Crystal & Symmetry & Case & Theory & Remark & Result \\
\hline
clean (100) surface of silicon with p(2×2) ordering of buckled dimers & - & surface Si atom (bonded to 3 Si, and to O of the adsorbate; 0.3 Å below the adsorbate-free surface's top heavy atom; one of 2 alike) beside reacted acetylacetone (enol) (split into C5H7O (on Si) and OH (on Si)), θ = 0.85 nm⁻² & r²SCAN ΔSCF on r²SCAN+rVV10 geometries & other products may be lower & Si 2p3/2 BE (vs. E_vac of the adsorbate-free surface, one-point calibration to experiment) 105.07 eV; XPS chemical shift of Si 2p3/2 from the substrate component 0.82 eV; Si 2p3/2 XPS shift due to initial-state effects, measured from the substrate's own peak 0.54 eV; Si 2p3/2 core-level shift from the substrate line (final-state part only) 0.28 eV \\
monoclinic HfO2 & P21/c & Re on Hf's site, in the growth that favours it most, with chemical potentials relative to the elements of 0 eV for Re and -6.48 eV for Hf & r²SCAN with HSE06 band edges & not checked against measurements & energy of formation for net charge +3 with the electron chemical potential at the VBM -4.64 eV; energy of formation for net charge +2 with the electron chemical potential at the VBM -3.40 eV; energy of formation for net charge +1 with the electron chemical potential at the VBM -1.57 eV; energy of formation for net charge 0 with the electron chemical potential at the VBM 1.35 eV; energy of formation for net charge -1 with the electron chemical potential at the VBM 5.83 eV; energy of formation for net charge -2 with the electron chemical potential at the VBM 10.90 eV \\
amorphous InGaZnO4 (cooled at 270 K/ps) & - & O atom (bonded to 2 In, 1 Ga and 1 Zn; 3.06 Å from the defect) at an O vacancy holding one H (charge -1; as H on metal; the missing O was bonded to 2 In and 2 Ga; nearest metals Ga at 2.1 Å, In at 2.4 Å, Ga at 2.4 Å, In at 2.8 Å and In at 3.2 Å) & r2SCAN & not checked against measurements; a learned potential made the glass; it may ionize in a larger cell; metals trap two of the electrons, and in HSE06 such forms are almost never as stable as charge +1; includes a lasting rearrangement of the glass; without the cell's charged background, about 0.2 eV higher per unit of positive charge; with the core hole its sign may differ & O 1s XPS binding energy shift (initial-state approximation) referenced to the mean of all O sites in the defect-free film 0.51 eV; O 1s binding energy shift without final-state effects, relative to the same atom in the absence of the defect -0.07 eV \\
amorphous SiO2 with 4.1×10¹⁴ OH/cm² & - & reaction O-H* + Mo(C6H6)2 → O-Mo(C6H6)(C6H6·H)* at a full inhibitor layer of bis(dimethylamino)dimethylsilane (bound by SiMe2(NMe2)2 + H* → SiC4H12N* + C2H7N; 2.1 per nm²), cell footprint 1.45 nm², gas pressure set to 10 Pa & transition-state theory on r²SCAN+rVV10 & not checked against measurements; a structure isn't fully relaxed; one patch of a glass that a learned potential made; the product can fall back, so it assumes a further step that takes 1 s; the slab has a lower form; with estimated vibrations & log₁₀ of the net reaction rate per surface site (s⁻¹) at 150 °C, side reactions ignored -26.9; log₁₀ of the net reaction rate per surface site (s⁻¹) at 250 °C, side reactions ignored -24.5; log₁₀ of the net reaction rate per surface site (s⁻¹) at 350 °C, side reactions ignored -22.8 \\
clean Mo(110) & - & reaction Ru(EtCp)2 → Ru(EtCp)* + EtCp* (Ru(EtCp)2 = bis(ethylcyclopentadienyl)ruthenium) at a full inhibitor layer of 3-hexyne (bound by hexyne → C6H9* + ½ H2; 3.3 per nm²), cell footprint 1.54 nm², gas pressure set to 10 Pa & transition-state theory on rev-vdW-DF2//r²SCAN+rVV10 & not checked against measurements; from a constrained structure, not a true saddle; the inhibitors move aside, over an unknown barrier; with estimated vibrations & log10(k/s⁻¹) from the adsorbed state at 250 °C -45.7 \\
N(CH3)2* on Ru(0001) & - & - & rev-vdW-DF2 & - & shortest interfacial N–Ru bond, adsorbate N to surface Ru 2.14 Å; length of the longest C-H bond within the adsorbed species 1.12 Å; adsorbate C–N bond length 1.47 Å \\
β-trisilicon tetranitride & P6_3/m & Si antisite on the N site, charge 0, spin 1/2, on the N site with 3 Si at a mean 1.73 Å, about C3h symmetry, nucleus: Si with 3 Si at 2.12 Å, part of the defect and with the most spin & r²SCAN on HSE06 geometries & this charge is never the stable one & local spin population from Voronoi analysis 0.569 electrons \\